Q: What does hybrid DFT (HSE06) give for Li$_2$Ni$_3$(P$_2$O$_7$)$_2$ in No. 14?
A: The calculated E$_g$ (direct) is 5.59 eV.

Task: estimate the hybrid DFT (HSE06) result for sodium titanium oxide (Na$_2$Ti$_3$O$_7$) in No. 11.
Answer: calculated E$_g$ (direct) 4.85 eV and calculated E$_g$^SOC 4.81 eV
Experimentally, Na2Ti3O7 (P21/m) has an optical gap of 3.7 eV (pristine, undoped, UV-vis diffuse reflectance).

Task: estimate the hybrid DFT (HSE06) result for C$_8$H$_{14}$ClN$_3$O$_4$ in No. 2.
Answer: calculated E$_g$ (direct) 4.75 eV and calculated E$_g$^SOC 4.74 eV

Task: estimate the hybrid DFT (HSE06) result for neptunium titanium oxide (NpTi$_2$O$_6$) in No. 12.
Answer: calculated E$_g$ (direct) 3.45 eV

Q: What does hybrid DFT (HSE06) give for BaCu2TiS4 in I222?
A: The calculated E$_g$ (direct) is 1.70 eV and the calculated E$_g$^SOC is 1.70 eV.

Q: What does hybrid DFT (HSE06) give for SrYbZn2O2S2 in P3m1?
A: The calculated E$_g$ (direct) is 1.12 eV, the calculated E$_g$^SOC is 0.42 eV and the calculated smallest same-k valence-to-conduction gap with SOC is 0.59 eV.

Task: estimate the hybrid DFT (HSE06) result for rubidium gold telluride (RbAuTe) in No. 51.
Answer: calculated E$_g$ (direct) 1.52 eV, calculated E$_g$^SOC 1.40 eV and calculated smallest same-k valence-to-conduction gap with SOC 1.40 eV

Task: estimate the hybrid DFT (HSE06) result for thallium gadolinium molybdenum oxide (TlGdMo$_2$O$_8$) in No. 164.
Answer: calculated E$_g$ (direct) 4.99 eV and calculated E$_g$^SOC 4.95 eV